Within r²SCAN, Ra2CePdO6 (space group Fm-3m, cubic) is found to have an E_f of -2.51 eV/atom.
Co2Ni5Pt2 (space group C2/m) was studied in r²SCAN, where its electric field gradient V_zz at Co equals -4.71 ×10²¹ V/m², its quadrupole asymmetry parameter for cobalt equals 0.21, its magnitude of e²qQ/h at the Co site equals 47.8 MHz and its highest Co NQR frequency equals 10.2 MHz.
Within r²SCAN, NiIr5Zn6 (space group Cmmm, orthorhombic) is found to have a real part ε_1 of the complex permittivity for 633 nm light of -3.3 and an ε_2 at 633 nm of 12.
Y3Al2Sn4 (space group C2/m, monoclinic) was studied in r²SCAN (remark: metallic, and in good metals electrons carry most of the heat), where its B/G equals 1.71, its compressional wave velocity equals 4.30 km s⁻¹, its speed of sound (transverse waves) equals 2.47 km s⁻¹, its Debye sound velocity v_D equals 2.74 km s⁻¹, its Debye characteristic temperature equals 277 K and its κ_ph,min equals 0.59 W m⁻¹ K⁻¹.